Relaxed structures from a DFT study of an extra C atom in amorphous Ta50N32O18

They can include metastable forms, forms that only their symmetry keeps from distorting, and reference structures, such as a clean host or a free molecule. Many lattices were held, and may come from another functional. Learned potentials proposed many of the starting structures, and made any amorphous part.

A cell of the glass with one added C atom (1 C, 36 N, 20 O and 56 Ta atoms), relaxed in r2SCAN:
113
Lattice="10.8129 0.0609 -0.1128 0.0621 11.2094 0.1189 -0.1143 0.1203 11.2082" pbc="T T T"
Ta 2.363 3.609 0.105
Ta 7.168 8.306 0.225
N 3.603 8.791 0.334
N 9.137 5.967 0.375
Ta 7.718 2.632 0.498
O 10.277 9.02 0.575
Ta 9.603 11.051 0.556
N 3.69 5.373 0.737
Ta 1.616 9.218 0.694
Ta 10.287 4.105 0.812
O 9.74 1.926 0.861
Ta 4.956 1.898 1.118
O 6.388 10.069 1.123
Ta 4.721 7.293 1.153
O 0.686 10.96 1.239
Ta 2.162 0.961 1.412
Ta 1.858 6.143 1.432
N 6.004 3.726 1.561
Ta 4.257 10.362 1.55
Ta 7.285 5.413 1.697
Ta 9.961 7.466 1.789
O 8.206 8.464 1.929
N 3.128 2.741 2.042
N 8.595 3.765 2.22
N 1.187 7.899 2.363
O 9.084 11.131 2.449
Ta 6.977 0.199 2.495
N 10.777 5.521 2.468
Ta 4.333 4.281 2.878
N 5.333 6.198 2.869
N 4.553 8.73 2.919
Ta 9.721 2.034 2.986
O 1.078 1.649 3.051
Ta 1.257 3.777 3.052
Ta 6.632 7.964 3.245
Ta 6.91 2.818 3.267
N 3.285 11.1 3.262
N 2.668 5.508 3.444
N 7.974 6.233 3.443
Ta 2.28 9.247 3.491
O 10.035 7.951 3.731
Ta 3.018 1.768 4.127
Ta 9.385 4.629 4.073
Ta 0.934 6.639 4.209
Ta 3.875 7.213 4.251
Ta 4.994 10.35 4.341
N 6.678 0.505 4.453
O 0.953 10.086 4.592
Ta 6.199 5.495 4.65
O 10.022 1.371 4.859
N 7.499 3.875 5.123
N 0.627 4.699 5.064
Ta 8.703 7.203 5.131
Ta 2.887 4.567 5.449
Ta 7.689 9.801 5.484
N 4.283 0.782 5.554
O 1.743 1.199 5.583
Ta 5.567 3.076 5.694
Ta 0.429 2.801 5.857
Ta 0.488 8.732 5.858
Ta 8.575 2.329 5.951
N 4.477 6.09 6.037
N 9.366 8.911 6.185
N 5.82 9.865 6.292
Ta 5.955 7.755 6.424
O 8.22 0.247 6.458
Ta 6.117 0.684 6.634
Ta 3.727 9.956 6.742
Ta 3.033 1.955 6.933
Ta 0.072 5.793 6.862
Ta 7.813 5.075 6.959
Ta 2.969 7.044 7.153
N 1.914 8.943 7.233
N 5.064 2.359 7.733
O -0.001 11.189 7.697
Ta 4.867 4.648 7.751
N 0.894 2.37 7.858
Ta 9.038 7.785 7.931
N 4.46 8.464 7.919
N 6.392 6.144 7.998
O 8.867 1.911 8.085
N 3.118 0.208 8.188
Ta 1.903 4.168 8.269
Ta 9.933 3.588 8.447
N 9.372 5.699 8.394
Ta 9.184 11.025 8.389
N 1.423 6.258 8.479
O 6.883 0.451 8.581
Ta 7.023 2.699 8.674
Ta 0.922 8.306 8.946
O 9.91 9.323 8.96
Ta 1.279 0.697 9.076
Ta 5.464 7.339 9.3
Ta 3.946 1.977 9.594
N 3.54 4.183 9.559
O 7.755 7.617 9.644
Ta 3.707 9.692 9.643
O 10.127 0.573 9.887
Ta 7.691 5.5 9.873
Ta 3 6.273 9.944
N 1.625 10.008 9.915
O 5.781 9.322 10.002
N 8.582 3.622 10.137
N 0.496 4 10.107
Ta -0.062 6.014 10.276
C 5.891 2.395 10.46
Ta 6.384 0.241 10.566
N 1.978 1.708 10.633
N 4.337 0.272 10.721
O 8.115 10.239 10.688
Ta 5.188 4.5 10.803
N 1.372 7.421 10.842
N 6.217 6.419 11.207

A cell of the glass after its guest was taken out (36 N, 20 O and 56 Ta atoms), relaxed in r2SCAN:
112
Lattice="10.8129 0.0609 -0.1128 0.0621 11.2094 0.1189 -0.1143 0.1203 11.2082" pbc="T T T"
N 6.364 6.337 0.027
Ta 2.36 3.653 0.07
Ta 7.153 8.31 0.21
N 3.627 8.814 0.324
Ta 7.677 2.545 0.447
N 9.211 6.112 0.491
O 10.29 9.066 0.59
Ta 9.585 11.08 0.55
N 3.72 5.395 0.704
Ta 1.616 9.269 0.669
Ta 10.26 4.119 0.824
O 9.716 1.953 0.883
Ta 4.948 1.938 1.091
O 6.412 10.093 1.091
Ta 4.751 7.332 1.153
O 0.692 10.996 1.233
Ta 2.152 0.988 1.408
N 6.054 3.685 1.439
Ta 1.887 6.156 1.428
Ta 4.292 10.421 1.491
Ta 7.272 5.392 1.772
Ta 9.983 7.549 1.824
O 8.21 8.502 1.925
N 3.121 2.759 2.033
N 8.614 3.803 2.287
N 1.194 7.924 2.361
Ta 7.026 0.196 2.493
N 10.804 5.537 2.462
O 9.147 11.153 2.495
Ta 4.384 4.297 2.779
N 5.363 6.203 2.849
N 4.572 8.763 2.87
Ta 9.703 2.036 3.002
Ta 1.256 3.788 3.028
O 1.065 1.658 3.052
Ta 6.92 2.811 3.226
Ta 6.633 7.991 3.229
N 3.324 11.158 3.219
N 2.673 5.5 3.404
N 7.949 6.247 3.497
Ta 2.3 9.294 3.464
O 10.021 7.98 3.786
Ta 2.979 1.768 4.148
Ta 9.383 4.642 4.112
Ta 0.916 6.639 4.219
Ta 3.849 7.222 4.177
Ta 4.992 10.347 4.317
N 6.684 0.572 4.441
O 0.951 10.084 4.571
Ta 6.171 5.481 4.684
O 9.987 1.383 4.89
N 0.596 4.71 5.068
N 7.464 3.875 5.165
Ta 8.65 7.212 5.173
Ta 2.858 4.544 5.362
N 4.317 0.878 5.536
Ta 7.662 9.858 5.459
O 1.743 1.182 5.595
Ta 5.526 3 5.61
Ta 0.428 8.739 5.835
Ta 0.412 2.811 5.853
N 4.401 6.082 5.944
Ta 8.545 2.357 6.008
N 9.3 8.931 6.207
Ta 5.853 7.797 6.327
N 5.798 9.912 6.276
O 8.186 0.267 6.505
Ta 6.102 0.7 6.684
Ta 3.688 9.947 6.687
Ta 0.025 5.8 6.872
Ta 3.041 1.966 6.957
Ta 7.732 5.073 7.029
Ta 2.917 7.053 7.095
N 1.879 8.961 7.183
Ta 4.715 4.7 7.562
O 0.022 11.173 7.703
N 0.892 2.348 7.849
N 5.058 2.406 7.786
N 4.418 8.411 7.836
Ta 8.991 7.752 7.928
N 3.174 0.126 8.141
O 8.844 1.911 8.118
Ta 1.888 4.16 8.238
N 9.342 5.664 8.416
Ta 9.23 11.036 8.406
Ta 9.933 3.571 8.472
N 1.423 6.259 8.475
O 6.818 0.512 8.617
Ta 6.978 2.748 8.729
N 6.374 4.916 8.838
Ta 0.907 8.311 8.932
O 9.89 9.3 8.956
Ta 1.377 0.696 9.064
Ta 5.616 7.233 9.124
N 3.527 4.251 9.531
Ta 3.932 2.062 9.607
O 7.712 7.533 9.608
Ta 3.683 9.423 9.604
O 10.171 0.571 9.895
Ta 3.006 6.329 9.904
O 5.741 9.167 9.928
N 1.628 9.992 9.891
N 8.629 3.564 10.139
N 0.508 3.987 10.107
Ta 7.921 5.481 10.167
Ta -0.023 6.008 10.255
Ta 6.517 0.33 10.582
N 2.013 1.728 10.641
O 8.13 10.227 10.632
Ta 5.219 4.632 10.709
N 4.51 0.468 10.755
N 1.36 7.449 10.86

A cell of the glass with one added C atom (1 C, 36 N, 20 O and 56 Ta atoms), relaxed in r2SCAN:
113
Lattice="10.8129 0.0609 -0.1128 0.0621 11.2094 0.1189 -0.1143 0.1203 11.2082" pbc="T T T"
Ta 2.339 3.624 0.071
Ta 7.151 8.319 0.222
N 3.581 8.805 0.32
N 9.111 5.979 0.366
Ta 7.691 2.629 0.516
Ta 9.588 11.063 0.543
O 10.257 9.04 0.573
N 3.675 5.404 0.747
Ta 1.595 9.233 0.685
Ta 10.253 4.123 0.811
O 9.708 1.949 0.851
Ta 4.943 1.901 1.077
Ta 4.703 7.315 1.149
O 6.361 10.083 1.119
O 0.667 10.984 1.222
Ta 2.15 0.97 1.413
Ta 1.837 6.153 1.423
Ta 4.229 10.373 1.545
N 5.99 3.712 1.554
Ta 7.257 5.425 1.69
Ta 9.937 7.48 1.785
O 8.183 8.477 1.927
N 3.126 2.744 2.021
N 8.569 3.775 2.211
N 1.164 7.914 2.353
O 9.053 11.144 2.427
Ta 6.946 0.211 2.483
N 10.749 5.539 2.465
Ta 4.311 4.289 2.866
N 5.312 6.207 2.858
N 4.533 8.742 2.911
O 1.062 1.673 3.043
Ta 9.7 2.05 2.981
Ta 1.233 3.797 3.045
Ta 6.611 7.975 3.243
Ta 6.883 2.828 3.27
N 3.262 11.115 3.256
N 2.648 5.522 3.437
N 7.956 6.246 3.434
Ta 2.26 9.258 3.485
O 10.015 7.969 3.725
Ta 3.008 1.789 4.117
Ta 9.367 4.643 4.064
Ta 0.913 6.655 4.202
Ta 3.856 7.223 4.241
Ta 4.973 10.363 4.335
N 6.657 0.505 4.44
Ta 6.18 5.51 4.64
O 0.933 10.103 4.581
O 10.009 1.383 4.849
N 7.476 3.894 5.114
N 0.607 4.711 5.058
Ta 8.685 7.217 5.126
Ta 2.869 4.585 5.445
Ta 7.661 9.814 5.474
N 4.271 0.808 5.551
O 1.732 1.218 5.579
Ta 5.547 3.09 5.692
Ta 0.464 8.752 5.849
Ta 8.551 2.345 5.928
Ta 0.409 2.815 5.852
N 4.452 6.104 6.03
N 9.342 8.931 6.174
N 5.795 9.882 6.288
O 8.194 0.264 6.444
Ta 5.929 7.769 6.415
Ta 6.1 0.701 6.634
Ta 3.703 9.977 6.737
Ta 0.037 5.814 6.845
Ta 3.018 1.98 6.927
Ta 7.792 5.083 6.955
Ta 2.945 7.067 7.147
N 1.889 8.964 7.226
N 5.066 2.368 7.735
O -0.004 11.192 7.669
Ta 4.851 4.666 7.755
N 0.873 2.382 7.851
Ta 9.01 7.801 7.923
N 4.437 8.482 7.913
N 6.373 6.164 7.992
O 8.861 1.921 8.058
N 3.097 0.227 8.181
Ta 1.871 4.202 8.268
Ta 9.913 3.602 8.433
N 9.344 5.714 8.386
Ta 9.186 11.039 8.352
N 1.396 6.28 8.47
O 6.866 0.492 8.592
Ta 7.046 2.732 8.648
Ta 0.898 8.323 8.937
O 9.88 9.339 8.956
Ta 1.269 0.718 9.071
Ta 5.448 7.364 9.291
C 3.524 4.204 9.544
Ta 3.914 2.025 9.57
O 7.734 7.636 9.639
Ta 3.684 9.707 9.634
O 10.098 0.588 9.867
Ta 7.662 5.514 9.867
Ta 2.979 6.294 9.935
N 1.598 10.025 9.907
O 5.764 9.354 9.995
N 8.52 3.617 10.102
N 0.457 4.01 10.105
Ta 10.72 6.09 10.157
N 5.89 2.41 10.438
Ta 6.371 0.244 10.567
N 1.964 1.721 10.633
N 4.338 0.316 10.728
O 8.086 10.24 10.71
Ta 5.161 4.534 10.817
N 1.335 7.439 10.838
N 6.197 6.44 11.201

A cell of the glass after its guest was taken out (36 N, 20 O and 56 Ta atoms), relaxed in r2SCAN:
112
Lattice="10.8129 0.0609 -0.1128 0.0621 11.2094 0.1189 -0.1143 0.1203 11.2082" pbc="T T T"
Ta 2.29 3.65 0.03
Ta 7.14 8.305 0.199
N 3.573 8.805 0.311
N 9.12 6.003 0.356
Ta 7.692 2.631 0.509
Ta 9.585 11.067 0.543
N 3.628 5.331 0.638
O 10.253 9.051 0.594
Ta 1.591 9.249 0.697
Ta 10.247 4.127 0.801
O 9.697 1.951 0.86
Ta 4.951 1.879 1.074
Ta 4.68 7.279 1.105
O 6.363 10.057 1.123
O 0.668 10.998 1.221
Ta 2.164 0.968 1.432
Ta 1.848 6.157 1.414
N 5.964 3.707 1.515
Ta 4.237 10.357 1.555
Ta 7.225 5.416 1.67
Ta 9.939 7.488 1.786
O 8.172 8.45 1.915
N 3.138 2.717 2.048
N 8.564 3.782 2.214
N 1.168 7.915 2.356
O 9.055 11.139 2.426
Ta 6.949 0.2 2.473
N 10.76 5.535 2.457
N 5.3 6.191 2.816
Ta 4.316 4.257 2.859
N 4.506 8.728 2.921
Ta 9.707 2.057 2.991
Ta 1.242 3.784 3.024
O 1.06 1.667 3.066
Ta 6.592 7.976 3.222
Ta 6.883 2.831 3.258
N 3.277 11.12 3.27
N 2.646 5.5 3.425
N 7.936 6.243 3.424
Ta 2.271 9.249 3.49
O 10.003 7.968 3.711
Ta 9.365 4.647 4.061
Ta 2.992 1.766 4.163
Ta 0.909 6.65 4.196
Ta 3.851 7.19 4.223
Ta 4.979 10.353 4.337
N 6.647 0.486 4.427
Ta 6.167 5.512 4.619
O 0.95 10.102 4.597
O 10.042 1.408 4.865
N 7.464 3.906 5.105
N 0.614 4.719 5.082
Ta 8.673 7.216 5.114
Ta 2.894 4.591 5.446
Ta 7.663 9.81 5.468
N 4.283 0.827 5.566
O 1.743 1.233 5.626
Ta 5.549 3.077 5.686
Ta 8.558 2.367 5.918
Ta 0.427 2.836 5.878
Ta 0.472 8.749 5.856
N 4.451 6.094 6.033
N 9.346 8.928 6.163
N 5.798 9.877 6.293
O 8.21 0.275 6.415
Ta 5.919 7.764 6.411
Ta 6.122 0.695 6.629
Ta 3.705 10.009 6.754
Ta 0.06 5.819 6.859
Ta 3.044 2.056 6.972
Ta 7.78 5.09 6.952
Ta 2.953 7.067 7.158
N 1.905 8.97 7.239
N 5.093 2.361 7.733
O 0.018 11.203 7.669
Ta 4.869 4.621 7.791
N 0.92 2.413 7.883
Ta 9.002 7.806 7.909
N 4.438 8.482 7.913
O 8.876 1.93 8.043
N 6.367 6.153 8.004
N 3.085 0.273 8.201
Ta 9.198 11.056 8.33
Ta 9.939 3.609 8.424
Ta 1.916 4.253 8.418
N 9.335 5.715 8.38
N 1.362 6.333 8.464
O 6.912 0.48 8.589
Ta 7.051 2.729 8.644
Ta 0.873 8.363 8.933
O 9.856 9.349 8.964
Ta 1.277 0.749 9.091
Ta 5.419 7.344 9.292
Ta 3.974 2.013 9.563
O 7.727 7.635 9.63
Ta 3.69 9.752 9.64
O 10.092 0.594 9.865
Ta 7.661 5.508 9.872
N 1.601 10.044 9.914
Ta 2.914 6.36 9.957
O 5.77 9.356 9.982
N 8.526 3.616 10.093
N 0.412 3.98 10.134
Ta 10.708 6.086 10.113
N 5.921 2.368 10.446
Ta 6.386 0.226 10.561
N 1.998 1.707 10.662
Ta 5.107 4.487 10.746
O 8.089 10.221 10.727
N 4.356 0.294 10.751
N 1.268 7.468 10.849
N 6.167 6.401 11.171

A cell of the glass with one added C atom (1 C, 36 N, 20 O and 56 Ta atoms), relaxed in r2SCAN:
113
Lattice="11.3117 -0.0504 -0.1958 -0.054 11.1777 -0.075 -0.2001 -0.0748 10.9276" pbc="T T T"
N 9.112 8.388 -0.214
N 7.982 3.268 0.069
N 7.021 6.074 0.325
Ta 3.755 4.518 0.4
N 1.282 6.692 0.428
Ta 9.687 2.128 0.541
O 3.558 1.241 0.735
O 0.308 9.374 0.696
N 5.49 3.791 0.845
Ta 10.761 7.275 0.794
Ta 9.654 10.069 0.777
Ta 0.398 4.441 1.046
Ta 8.938 5.058 0.97
N 4.242 6.624 1.017
O 0.346 2.425 1.055
Ta 7.443 7.946 1.22
O 7.977 1.009 1.344
N 2.926 9.581 1.266
Ta 6.471 10.606 1.394
N 2.349 4.251 1.72
Ta 6.958 2.748 1.821
O 10.344 0.511 2.02
Ta 2.403 6.399 2.037
Ta 4.457 8.487 2.086
Ta 3.565 0.232 2.225
N 9.211 6.884 2.191
N 8.233 9.711 2.237
Ta 5.677 5.508 2.253
O 5.546 1.162 2.382
Ta 1.15 9.048 2.647
N 7.58 4.589 2.711
O 1.644 0.003 2.751
Ta 0.486 1.772 3.123
N 6.637 7.248 3.09
O 2.655 2.23 3.301
Ta 9.757 8.572 3.345
Ta 8.783 0.467 3.443
Ta 9.358 3.541 3.413
N 0.115 3.742 3.541
Ta 3.44 4.101 3.468
Ta 0.016 5.843 3.821
N 7.674 2.152 3.856
N 2.144 5.657 3.961
Ta 6.857 9.235 3.95
Ta 8.264 6.172 4.082
N 4.796 8.618 4.208
N 0.101 9.784 4.24
O 3.923 0.1 4.323
Ta 2.886 7.681 4.429
Ta 5.901 1.06 4.498
Ta 6.469 3.883 4.48
N 8.861 10.02 4.626
O 4.632 2.826 4.779
N 10.093 7.156 4.895
Ta 1.969 10.635 4.864
Ta 5.575 6.684 4.989
C 0.937 1.3 5.091
Ta 10.514 -0.045 5.541
Ta 2.768 2.314 5.629
Ta 0.01 3.077 5.704
Ta 0.487 8.362 5.79
Ta 8.438 2.198 5.876
N 3.706 6.442 5.897
Ta 4.731 9.956 5.867
Ta 2.049 5.183 5.998
N 7.455 6.894 5.991
Ta 8.774 8.595 6.141
N 6.775 9.418 6.102
N 5.724 4.763 6.174
Ta 10.749 5.978 6.5
N 5.145 0.72 6.552
N 10.325 1.64 6.715
O 1.022 10.302 6.663
Ta 5.464 2.728 7.035
N 3.341 3.765 7.136
Ta 7.606 5.025 7.053
O 9.262 10.55 7.14
Ta 7.137 0.053 7.175
Ta 3.084 7.858 7.338
O 8.926 3.552 7.427
N 0.411 4.292 7.388
Ta 4.506 5.527 7.632
N 0.885 7.479 7.645
Ta 6.324 8.043 7.616
Ta 2.773 0.269 7.657
N 9.383 5.98 8.042
N 8.348 8.409 8.248
Ta 1.848 3.131 8.352
Ta 10.496 0.618 8.509
Ta 10.49 8.033 8.53
O 1.016 1.259 8.606
N 6.398 6.088 8.572
Ta 7.807 2.47 8.783
Ta 10.279 4.343 9.018
O 7.694 0.371 9.074
N 5.682 2.448 9.097
Ta 4.436 9.612 9.137
O 0.005 9.912 9.075
N 9.855 2.384 9.406
Ta 1.456 6.498 9.384
O 4.299 5.247 9.62
Ta 8.218 6.645 9.581
N 3.037 8.015 9.558
N 2.743 10.839 9.605
Ta 7.338 9.603 9.721
Ta 4.179 1.311 9.851
Ta 6.33 4.379 9.902
N 0.859 4.481 9.926
O 3.067 2.978 9.951
Ta 5.193 7.165 10.266
Ta 1.684 9.369 10.308
O 5.54 10.874 10.376
O 9.986 0.245 10.462

A cell of the glass after its guest was taken out (36 N, 20 O and 56 Ta atoms), relaxed in r2SCAN:
112
Lattice="11.3117 -0.0504 -0.1958 -0.054 11.1777 -0.075 -0.2001 -0.0748 10.9276" pbc="T T T"
N 7.992 3.269 0.074
N 7.012 6.076 0.327
Ta 3.748 4.503 0.392
N 1.27 6.603 0.425
Ta 9.697 2.119 0.567
O 0.329 9.385 0.696
O 3.541 1.213 0.751
Ta 10.789 7.267 0.801
Ta 9.673 10.075 0.774
N 5.484 3.791 0.854
Ta 8.939 5.059 0.959
N 4.239 6.613 1.012
O 0.356 2.412 1.109
Ta 0.397 4.441 1.099
Ta 7.464 7.947 1.212
O 7.973 1.012 1.337
N 2.925 9.563 1.25
Ta 6.492 10.598 1.392
N 2.372 4.269 1.744
Ta 6.966 2.745 1.824
O 10.343 0.52 2.045
Ta 2.404 6.43 2.044
Ta 4.486 8.482 2.078
Ta 3.6 0.167 2.221
N 9.23 6.881 2.199
N 8.251 9.716 2.234
Ta 5.687 5.508 2.252
O 5.546 1.142 2.388
N 7.583 4.594 2.708
Ta 1.14 9.078 2.655
O 1.672 0.036 2.845
N 6.638 7.254 3.07
Ta 0.551 1.809 3.153
Ta 9.756 8.58 3.34
O 2.581 2.272 3.393
Ta 9.367 3.575 3.399
Ta 8.795 0.472 3.462
N 0.118 3.797 3.499
Ta 3.452 4.157 3.488
Ta 0.003 5.872 3.803
N 7.677 2.155 3.874
Ta 6.87 9.231 3.949
N 2.136 5.708 3.963
Ta 8.259 6.176 4.082
N 4.81 8.612 4.207
N 0.097 9.825 4.248
O 3.948 0.098 4.308
Ta 2.891 7.732 4.445
Ta 5.893 1.054 4.515
Ta 6.471 3.881 4.483
N 8.821 9.999 4.638
O 4.625 2.836 4.748
N 10.083 7.177 4.907
Ta 1.997 10.617 4.87
Ta 5.574 6.687 4.996
Ta 10.419 11.069 5.449
Ta 2.714 2.366 5.543
Ta 0.063 3.008 5.647
Ta 0.465 8.388 5.803
Ta 8.447 2.188 5.888
N 3.705 6.444 5.885
Ta 4.734 9.949 5.862
Ta 2.031 5.202 5.991
N 7.448 6.877 6.005
N 6.766 9.41 6.109
N 5.716 4.744 6.179
Ta 8.758 8.583 6.153
Ta 10.737 5.974 6.495
N 5.109 0.709 6.577
N 10.403 1.609 6.649
O 0.991 10.394 6.614
Ta 5.436 2.705 7.039
N 3.323 3.772 7.116
Ta 7.599 5.006 7.056
Ta 7.159 0.052 7.18
O 9.236 10.557 7.162
N 0.39 4.274 7.346
Ta 3.083 7.848 7.344
O 8.928 3.531 7.436
Ta 2.825 0.315 7.613
Ta 4.486 5.515 7.624
N 0.873 7.484 7.639
Ta 6.317 8.033 7.621
N 9.378 5.969 8.048
Ta 1.823 3.134 8.328
N 8.337 8.405 8.251
Ta 10.515 0.62 8.493
Ta 10.479 8.016 8.545
O 1.031 1.265 8.614
N 6.387 6.078 8.573
Ta 7.804 2.458 8.793
Ta 10.289 4.335 9.016
O 7.676 0.372 9.088
N 5.676 2.449 9.107
Ta 4.433 9.603 9.141
O 0.003 9.912 9.056
N 9.862 2.376 9.409
Ta 1.454 6.481 9.367
O 4.287 5.24 9.617
Ta 8.207 6.636 9.581
N 3.022 8.013 9.562
N 2.74 10.841 9.565
Ta 7.334 9.599 9.723
Ta 4.172 1.315 9.857
Ta 6.33 4.376 9.906
N 0.869 4.452 9.9
O 3.053 2.969 9.951
Ta 5.184 7.15 10.255
Ta 1.674 9.382 10.281
O 5.53 10.867 10.379
O 10.006 0.246 10.465
N 8.941 8.312 10.702

A cell of the glass after its guest was taken out (36 N, 20 O and 56 Ta atoms), relaxed in r2SCAN:
112
Lattice="11.3117 -0.0504 -0.1958 -0.054 11.1777 -0.075 -0.2001 -0.0748 10.9276" pbc="T T T"
N 8.003 3.309 0.031
N 6.979 6.089 0.288
Ta 9.689 2.143 0.539
Ta 3.741 4.503 0.468
N 1.285 6.348 0.499
O 0.363 9.4 0.66
Ta 9.698 10.047 0.684
O 3.666 1.22 0.796
Ta 10.879 7.237 0.838
N 5.487 3.786 0.863
Ta 8.949 5.102 0.946
N 4.246 6.588 1.036
O 0.381 2.38 1.065
Ta 7.489 7.946 1.133
Ta 0.409 4.437 1.217
N 2.936 9.463 1.224
O 7.989 1.016 1.258
Ta 6.512 10.571 1.329
Ta 7.014 2.757 1.783
N 2.436 4.142 1.893
O 10.326 0.461 1.968
Ta 2.435 6.488 2.141
N 9.165 6.94 2.11
Ta 3.697 0.006 2.174
Ta 4.587 8.432 2.153
N 8.278 9.699 2.168
O 5.614 1.098 2.31
Ta 5.686 5.516 2.265
Ta 1.196 9.064 2.603
O 1.702 0.106 2.695
N 7.612 4.611 2.684
Ta 0.394 1.782 3.021
N 6.554 7.328 3.02
Ta 9.755 8.576 3.307
Ta 8.762 0.432 3.362
Ta 9.418 3.577 3.359
N 0.177 3.792 3.469
Ta 3.556 4.249 3.543
N 7.788 2.176 3.834
Ta 0.102 5.832 3.943
N 2.221 5.774 4.049
Ta 8.275 6.222 4.024
Ta 6.823 9.259 3.954
O 3.899 0.187 4.225
N 0.065 9.8 4.17
N 4.792 8.685 4.324
Ta 5.963 1.168 4.391
O 1.875 1.923 4.444
O 4.559 2.791 4.469
Ta 6.519 3.872 4.451
Ta 2.891 7.793 4.551
N 8.748 10.003 4.581
Ta 1.882 10.793 4.72
N 10.091 7.144 4.91
Ta 5.567 6.66 4.963
Ta 10.343 11.076 5.347
Ta 0.314 2.911 5.594
Ta 0.449 8.39 5.776
Ta 8.56 2.252 5.864
N 7.429 6.9 5.946
N 3.762 6.542 6.008
Ta 4.627 10.154 5.959
Ta 3.182 2.034 6.05
N 5.71 4.741 6.126
Ta 2.121 5.17 6.063
Ta 8.724 8.581 6.083
N 6.671 9.486 6.081
N 5.216 0.96 6.352
Ta 10.817 5.888 6.533
O 0.82 10.374 6.48
N 10.48 1.622 6.585
Ta 7.622 5.062 7.043
O 9.169 10.538 7.032
Ta 7.171 0.149 7.096
Ta 5.651 2.834 7.129
N 3.423 3.693 7.309
N 0.483 4.195 7.299
O 8.982 3.608 7.433
Ta 2.938 7.821 7.441
Ta 6.276 8.105 7.565
Ta 4.512 5.491 7.656
N 0.778 7.509 7.684
Ta 2.217 0.034 7.805
N 9.382 6.031 8.004
N 8.285 8.404 8.18
Ta 1.8 3.068 8.434
Ta 10.228 0.632 8.462
N 6.346 6.126 8.559
Ta 10.409 8.04 8.581
O 0.857 1.277 8.732
Ta 7.859 2.477 8.793
O 7.894 0.359 9.03
O -0.053 9.95 8.976
N 5.712 2.439 9.142
Ta 10.255 4.419 9.087
Ta 4.402 9.64 9.053
N 9.877 2.449 9.4
Ta 1.398 6.428 9.4
Ta 8.153 6.645 9.539
N 3.032 7.989 9.643
Ta 7.332 9.609 9.646
N 2.823 10.905 9.629
O 4.256 5.219 9.654
Ta 4.183 1.296 9.893
N 0.845 4.393 9.902
Ta 6.308 4.379 9.908
O 3.047 2.938 10.03
Ta 5.088 7.161 10.181
Ta 1.679 9.386 10.243
O 5.622 10.889 10.291
O 10.043 0.289 10.475
N 9.032 8.287 10.599

A cell of the glass after its guest was taken out (36 N, 20 O and 56 Ta atoms), relaxed in r2SCAN:
112
Lattice="11.3117 -0.0504 -0.1958 -0.054 11.1777 -0.075 -0.2001 -0.0748 10.9276" pbc="T T T"
N 7.997 3.331 0.026
N 6.931 6.141 0.268
Ta 9.693 2.13 0.51
Ta 3.744 4.59 0.515
N 1.326 6.205 0.508
O 0.539 9.311 0.479
Ta 9.882 10.009 0.622
O 3.602 1.266 0.844
N 5.489 3.785 0.824
Ta 10.942 7.183 0.773
Ta 8.951 5.099 0.953
O 0.37 2.35 1.085
N 4.233 6.617 1.06
Ta 7.543 7.949 1.133
Ta 0.429 4.388 1.239
O 8.018 1.064 1.261
N 3.07 9.474 1.345
Ta 6.604 10.607 1.367
Ta 7.016 2.797 1.777
O 10.372 0.438 1.948
N 2.454 4.119 1.945
N 9.226 6.935 2.09
Ta 4.68 8.403 2.144
N 8.415 9.712 2.105
Ta 3.781 0.068 2.212
Ta 5.719 5.524 2.226
Ta 2.435 6.489 2.199
O 5.643 1.132 2.308
Ta 1.191 9.059 2.546
O 1.726 0.088 2.702
N 7.647 4.62 2.688
Ta 0.426 1.751 3.037
N 6.607 7.336 3.026
Ta 8.843 0.456 3.339
Ta 9.798 8.566 3.276
Ta 9.443 3.578 3.387
N 0.198 3.771 3.487
Ta 3.579 4.269 3.574
N 7.817 2.177 3.82
Ta 6.869 9.286 3.936
Ta 0.113 5.817 3.989
Ta 8.318 6.235 4.038
N 2.271 5.82 4.111
O 3.899 0.222 4.239
N 0.104 9.74 4.195
N 4.822 8.705 4.303
Ta 6.014 1.204 4.397
Ta 6.542 3.885 4.432
O 1.892 1.915 4.473
O 4.581 2.806 4.487
N 8.783 10.004 4.537
Ta 2.909 7.84 4.604
Ta 1.894 10.705 4.72
Ta 5.569 6.657 4.864
N 10.079 7.147 4.953
Ta 10.374 11.054 5.329
Ta 0.335 2.894 5.597
Ta 0.43 8.336 5.832
Ta 8.572 2.263 5.855
N 7.38 6.944 5.91
Ta 4.619 10.203 5.928
N 6.657 9.543 6.034
Ta 3.224 1.988 6.053
N 5.696 4.762 6.089
Ta 2.136 5.248 6.094
N 3.869 6.741 6.148
Ta 8.693 8.635 6.07
N 5.218 1.012 6.328
O 0.831 10.337 6.501
N 10.488 1.624 6.562
Ta 10.679 5.701 6.569
O 9.018 10.63 6.921
Ta 7.598 5.099 7.031
Ta 5.654 2.877 7.12
Ta 7.034 0.162 7.196
N 0.62 4.189 7.208
N 3.425 3.645 7.293
O 9.02 3.687 7.394
Ta 6.249 8.121 7.488
Ta 4.476 5.442 7.649
Ta 2.856 7.835 7.612
N 0.639 7.377 7.744
Ta 2.233 0.014 7.825
N 9.273 6.118 8.015
N 8.172 8.467 8.182
Ta 10.145 0.653 8.422
Ta 1.781 2.993 8.48
N 6.254 6.199 8.517
Ta 10.275 8.082 8.556
O 10.803 9.918 8.588
O 0.827 1.217 8.754
Ta 7.837 2.518 8.777
Ta 4.615 9.883 8.79
O 7.957 0.388 9.064
N 5.714 2.454 9.139
Ta 10.009 4.498 9.237
N 9.818 2.443 9.412
Ta 1.167 6.116 9.395
Ta 8.017 6.707 9.538
N 2.972 10.898 9.619
O 4.248 5.2 9.652
N 2.736 7.41 9.697
Ta 7.317 9.668 9.68
Ta 4.164 1.397 9.94
N 0.659 4.185 9.925
Ta 6.283 4.425 9.878
O 3.009 3.005 10.058
Ta 4.801 7.26 10.069
Ta 2.22 9.216 10.383
O 5.665 10.904 10.386
O 10.098 0.299 10.473
N 9.082 8.269 10.574
